[r2SCAN + SOC] Zn2TaN3 in Cmc21, electrons: largest ratio of power factor to scattering time at 300 K = 5.8 ×10¹⁰ W/(m K² s), largest ratio of power factor to scattering time at 600 K = 18 ×10¹⁰ W/(m K² s), largest ratio of power factor to scattering time at 900 K = 33 ×10¹⁰ W/(m K² s)
[r2SCAN + SOC] Sr3BiAs in Pmmn, electron carriers (remark: The undoped crystal's own electrons and holes change the coefficient by 10 μV/K or more up to 10¹⁸ per cm³ at 900 K, and the second set's often at heavier doping and lower temperature too. Those values hang on the gap, and on giving electrons and holes the same relaxation time. r2SCAN usually makes a gap too narrow. HSE06 gives these bands a gap of 0.89 eV): largest ratio of power factor to scattering time at 300 K = 17 ×10¹⁰ W/(m K² s), largest ratio of power factor to scattering time at 600 K = 39 ×10¹⁰ W/(m K² s), largest ratio of power factor to scattering time at 900 K = 53 ×10¹⁰ W/(m K² s)
[r2SCAN + SOC] α-HgI2 in P42/nmc, free holes: largest ratio of power factor to scattering time at 300 K = 3.8 ×10¹⁰ W/(m K² s), largest ratio of power factor to scattering time at 600 K = 12 ×10¹⁰ W/(m K² s), largest ratio of power factor to scattering time at 900 K = 23 ×10¹⁰ W/(m K² s)
[HSE06] SmMgGa in P-62m, free holes: largest ratio of power factor to scattering time at 300 K = 1.9 ×10¹⁰ W/(m K² s), largest ratio of power factor to scattering time at 600 K = 5.8 ×10¹⁰ W/(m K² s), largest ratio of power factor to scattering time at 900 K = 8.3 ×10¹⁰ W/(m K² s)